Simulation summary

Task: estimate the r2SCAN + harmonic transition-state theory result for a Si dangling bond (backed by two Si and one Ge, a centre of the Pb family) near the interface of SiO2 on Si0.5Ge0.5(001) strained to Si (0.9 Å into the Si0.5Ge0.5 from interface 1, total charge 0, reaction: Si-F + H2O → Si-OH + HF) (remark: one path at one site in one model; the reactants have a lower arrangement; only H's modes are counted, with one too many at the saddle; no tunnelling; not checked against measurements).
Answer: H/D KIE for the forward step at 125 °C 2.3 and H/D KIE for the forward step at 400 °C 1.6

Task: estimate the r2SCAN + harmonic transition-state theory result for a silicon dangling bond back-bonded to three silicon atoms near the interface of HfO2 with Si(001) (0.7 Å into the Si from interface 2, the lower (001) face of Si against HfO2, total charge 0, reaction: Si-H + H2O → Si-OH + H2) (remark: one path at one site in one model; an end point may not be fully relaxed; more than one step, with one saddle converged; only H's modes are counted, with one too many at the saddle; no tunnelling; not checked against measurements).
Answer: H/D KIE for the forward step at 125 °C 1.1 and H/D KIE for the forward step at 400 °C 1.1

Task: estimate the r2SCAN + harmonic transition-state theory result for a regular C-O bond near the SiO2/4H-SiC(1-100) interface (0.4 Å into the amorphous SiO2 from interface 1, total charge 0, reaction: C-O + HF → C-F + H-O) (remark: one path at one site in one model; may include a change elsewhere in the stack; only H's modes are counted, with one too many at the saddle; no tunnelling; not checked against measurements).
Answer: H/D KIE for the forward step at 125 °C 1.0, H/D KIE for the forward step at 400 °C 1.0, ratio of reverse rate constants for H and D, kr(H)/kr(D), at 125 °C 1.2 and ratio of reverse rate constants for H and D, kr(H)/kr(D), at 400 °C 1.1

Task: estimate the r2SCAN + harmonic transition-state theory result for a near-interface Ga dangling bond backed by three As, Al2O3 on In0.5Ga0.5As(110) (1.2 Å into the In0.5Ga0.5As from interface 1, the upper (110) face of In0.5Ga0.5As against Al2O3, total charge +1, reaction: Ga-H + H on an anion → bare Ga + H2) (remark: one path at one site in one model; an end point may not be fully relaxed; only H's modes are counted, with one too many at the saddle; no tunnelling; not checked against measurements).
Answer: H/D KIE for the forward step at 125 °C 1.9 and H/D KIE for the forward step at 400 °C 1.4

Q: What does r2SCAN + harmonic transition-state theory give for Si_2O≡Si dangling bond near the Si(001)/SiO2 interface (1.2 Å into the Si from interface 1, total charge +1, reaction: Si-H + H in a bond of the channel → bare Si + H2) (remark: one path at one site in one model; the reactants have a lower arrangement; only H's modes are counted; no tunnelling; the same calculation in HSE06 missed its lab check)?
A: The H/D KIE for the forward step at 125 °C is 2.2 and the H/D KIE for the forward step at 400 °C is 1.7.

Task: estimate the r2SCAN + harmonic transition-state theory result for a Si-centred dangling bond with mixed Si₂Ge back-bonding in HfO2/SiO2/Si0.75Ge0.25(001) strained to Si (0.4 Å into the Si0.75Ge0.25 from interface 1, the upper (001) face of Si0.75Ge0.25 against SiO2, total charge 0, reaction: Si• + NH3 → Si-NH2 + H) (remark: one path at one site in one model; the bonds that change differ from those named; the released atom ends up bonded, not free; only H's modes are counted; no tunnelling; not checked against measurements).
Answer: H/D KIE for the forward step at 125 °C 8.3 and H/D KIE for the forward step at 400 °C 3.3

Task: estimate the r2SCAN + harmonic transition-state theory result for an O vacancy near the interface of amorphous SiO2 on β-Ga2O3(-201) (5.1 Å into the amorphous SiO2 from interface 1, total charge +1, reaction: Si-H-Si → Si-Si + H on a nearby anion) (remark: one path at one site in one model; only H's modes are counted; no tunnelling; not checked against measurements).
Answer: H/D KIE for the forward step at 125 °C 2.0 and H/D KIE for the forward step at 400 °C 1.6

Q: What does r2SCAN + harmonic transition-state theory give for an As• site back-bonded to two Ga and one As, near the interface of Al2O3 grown on As-terminated GaAs(001) (1.2 Å into the GaAs from interface 1, the upper As-terminated (001) face of GaAs against Al2O3, total charge 0, reaction: As-H → bare As + H on a nearby anion) (remark: one path at one site in one model; only H's modes are counted; no tunnelling; not checked against measurements)?
A: The H/D KIE for the forward step at 125 °C is 2.2, the H/D KIE for the forward step at 400 °C is 1.7, the ratio of reverse rate constants for H and D, kr(H)/kr(D), at 125 °C is 5.3 and the ratio of reverse rate constants for H and D, kr(H)/kr(D), at 400 °C is 2.8.

Q: What does r2SCAN + harmonic transition-state theory give for a Ge dangling bond (backed by three Ge) near the interface of GeO2 on Ge(001) (0.9 Å into the Ge from interface 1, total charge 0, reaction: among the atoms of Ge• + NH3, a step that breaks Ge-Ge and N-H and forms Ge-H and Ge-N) (remark: one path at one site in one model; a more direct path may be much lower; may include a change elsewhere in the stack; more than one step, with one saddle converged; only H's modes are counted; no tunnelling; not checked against measurements)?
A: The H/D KIE for the forward step at 125 °C is 5.3 and the H/D KIE for the forward step at 400 °C is 2.7.

Q: What does r2SCAN + harmonic transition-state theory give for an unsaturated bond on a Si atom bonded to three N atoms, close to the interface of Si3N4 on the polar faces of Al0.25Ga0.75N (5.1 Å into the amorphous Si3N4 from interface 2, the N face, (000-1), of Al0.25Ga0.75N against Si3N4, total charge 0, reaction: Si-H → bare Si + H on a nearby anion) (remark: one path at one site in one model; only H's modes are counted; no tunnelling; not checked against measurements)?
A: The H/D KIE for the forward step at 125 °C is 2.0, the H/D KIE for the forward step at 400 °C is 1.7, the ratio of reverse rate constants for H and D, kr(H)/kr(D), at 125 °C is 3.9 and the ratio of reverse rate constants for H and D, kr(H)/kr(D), at 400 °C is 2.4.